First-principles data

Zr3MoRu2Si3 (space group Cm, No. 8) by MVS -> D(E) averaged from about 0.4 eV below to about 0.4 eV above EF 0.357 states/eV per atom
Ba2SrCl6 (110) surface (space group Immm, No. 71), film thickness 8.2 Å by DFT (PBEsol) -> E_surf 0.19 J/m²